Within DFT (PBE), a 2D sheet of SbScSeTe₂ (remark: doubtful) is found to have an IP of 5.75 eV. Within HSE06@PBE, KLaO₆Sn₂ in P4/mmm, #123 (under uniaxial strain of -3% in the [001] direction) is found to have a computed band gap of 3.43 eV. Nb₂O₈TiW in Pm, #6 (-0.8% (001) biaxial strain) was studied in MACE-MPA-0 (machine-learned potential), where its E_strain equals 0.799 meV atom⁻¹ and its mean in-plane stress (negative in compression) equals -1.339 GPa. Within DFT (PBEsol), Sn3Sb4 in I-43d (at 20 GPa) is found to have a unit-cell parameter a of 8.516 Å, a mass density of 9.067 g/cm^3, a ⟨dNN⟩ of 2.870 Å and a mean Sb-site bond distance (CN = 3) of 2.870 Å. GaAlN2 in P3m1 (+1.6% biaxial strain in the (0001) plane) was studied in GLLB-SC, where its electron effective mass m* equals 0.27 m_0. Within GFN1-xTB (tight binding), GeN₈Si₄Sn in Pm, #6 (under uniaxial strain of -1.2% in the [100] direction) is found to have a computed band gap of 1.86 eV. Co₃NiSi₈ in Cmmm, #65 (at a pressure of 4 GPa) was studied in PET-OMAD-S (machine-learned potential), where its mean atomic volume equals 12.3 Å³/atom. Within DFT (PBEsol), CoAuAg6In4 in Cm is found to have a magnetic moment per atom of 0.09 μB per atom. SSe₃Sn₂ in C2/m, #12 (biaxially strained by +2% in the (100) plane, cell otherwise fixed) was studied in PBE+D3(BJ) (remark: doubtful), where its electron effective mass m* equals 0.32 m_0. Within DFT (PBEsol), PtTe in Fm-3m is found to have a mass density of 12.86 g/cm^3, a ⟨dNN⟩ of 2.752 Å, a unit-cell parameter a of 5.504 Å and a closest interatomic contact involving platinum of 2.752 Å. Ge₃Si₄Sn₃ in Imm2, #44 (under uniaxial strain of +1.5% in the [010] direction) was studied in GFN1-xTB (tight binding), where its E_strain equals 1.335 meV atom⁻¹ and its uniaxial normal stress (compression negative) equals 1.106 GPa. YTaO₄ (yttrium orthotantalate) in Cmmm, #65 was studied in DFT (PBE), where its transverse wave speed cT in a polycrystalline solid equals 3.391 km/s and its elastic-constant Debye temperature TD equals 473.3 K.